DFT results

Within r2SCAN+rVV10, KPb2Cl5 in P2_1/c, monoclinic is found to have a r.m.s. amplitude of vibration of chlorine parallel to the a axis at 298 K of 0.142 Å, an RMS atomic displacement (Cl, b axis, 298 K) of 0.142 Å and a u_rms of Cl along c at 298 K of 0.151 Å.